compound	space group	method	volume per atom [Å³ per atom]
Tb5O4F7	Aem2	DFT (r2SCAN)	13.2
Al2Zn2Y3Si4As	R3m	DFT (r2SCAN)	20.6
Ni3MgO4	Pm-3m	HSEsol	8.8
Zn3AlBr3O8H8	P-1	r2SCAN+rVV10	11.8
Bi2Ac	C2/m	r2SCAN+rVV10	34.7
NaTmO2	R-3m	DFT (r2SCAN)	13.2
Li2Zr3Pt2AuIn3	I-4m2	HSEsol	18.1
ordered Sc0.25Al0.75N	P63mc	DFT (r2SCAN)	11.3